First-principles data

formula; space group; system; functional; remark; result
monoclinic Zn8AlGa; C2/m; -1.5% biaxial strain in the (001) plane, other dimensions held; HISS; doubtful; strain energy per atom 4.129 meV/atom
cubic Cr7Ge; Pm-3; -2% biaxial strain in the (111) plane; PET-OMat-S (machine-learned potential); -; "strain energy per atom 10.79 meV/atom; mean in-plane normal stress in the tension-positive convention -7.516 GPa"
tetragonal MnCo2InN; P4/mmm; +0.8% uniaxial strain along [001]; DFT-PBEsol; -; "strain energy per atom 0.194 meV/atom; axial stress under uniaxial loading (tensile positive) 1.322 GPa"
tetragonal Pt6AgAu; P4/mmm; +3% biaxial strain in the (001) plane; DFT-PBEsol; doubtful; strain energy per atom 15.39 meV/atom
tetragonal Ta3Ni4; I4/mmm; +2% uniaxial strain along [100]; MACE-MPA-0 (machine-learned potential); -; "strain energy per atom 1.810 meV/atom; axial stress under uniaxial loading (tensile positive) 2.066 GPa"
monoclinic Mg2SnCdSe4; C2/m; -0.75% biaxial strain in the (010) plane; PET-MAD-S 1.6 (machine-learned potential); -; "strain energy per atom 0.973 meV/atom; mean in-plane normal stress in the tension-positive convention -0.900 GPa"
Ba6SnO8; Fm-3m; +1.5% biaxial strain in the (001) plane; DFT-PBEsol; doubtful: two programs disagree under PBEsol; strain energy per atom 4.064 meV/atom
antiperovskite Ti3AlN; -; +1.5% biaxial strain in the (111) plane; DFT-r2SCAN; -; "strain energy per atom 3.619 meV/atom; mean in-plane normal stress in the tension-positive convention 2.865 GPa"
trigonal Zr2Ni4GaSb; P-3m1; -2% uniaxial strain along [1-100]; MACE-MPA-0 (machine-learned potential); -; "strain energy per atom 3.687 meV/atom; axial stress under uniaxial loading (tensile positive) -3.869 GPa"
tetragonal Ba2Cu4Sn3Bi; P-4m2; +1% biaxial strain in the (100) plane; DFT-r2SCAN; -; "strain energy per atom 1.421 meV/atom; mean in-plane normal stress in the tension-positive convention 0.950 GPa"
tetragonal ScSiGeTaO8; I-4m2; +0.8% biaxial strain in the (001) plane; PET-MAD-S 1.6 (machine-learned potential); -; "strain energy per atom 1.583 meV/atom; mean in-plane normal stress in the tension-positive convention 2.900 GPa"
Ti8Ge; I4/mmm; +2% uniaxial strain along [110]; GFN1-xTB (tight binding); -; "strain energy per atom 2.347 meV/atom; axial stress under uniaxial loading (tensile positive) 2.149 GPa"
tetragonal V2CoIrSi2; P-4m2; +2% uniaxial strain along [110], other dimensions held; PET-MAD-S 1.6 (machine-learned potential); -; "strain energy per atom 5.372 meV/atom; axial stress under uniaxial loading (tensile positive) 5.741 GPa"
tetragonal Pt5LiAg2; I4/mmm; +3% biaxial strain in the (001) plane; DFT-r2SCAN; doubtful; strain energy per atom 18.36 meV/atom
cubic Cs2KYBr6; Fm-3m; +2.4% biaxial strain in the (001) plane; DFT-r2SCAN; -; "strain energy per atom 5.071 meV/atom; mean in-plane normal stress in the tension-positive convention 0.828 GPa"
monoclinic Ga2Al3AsSb4; Cm; +2% uniaxial strain along [010]; PET-OMat-S (machine-learned potential); -; "strain energy per atom 2.606 meV/atom; axial stress under uniaxial loading (tensile positive) 1.449 GPa"